Calculated properties

tetragonal LiRbTe2Zn [I-4m2, no. 119] was studied in r2SCAN, where its m_e* equals 0.20 m_e.
orthorhombic AlInN5Y3 [Imm2, no. 44] was studied in LAK, where its m_e* equals 0.38 m_e.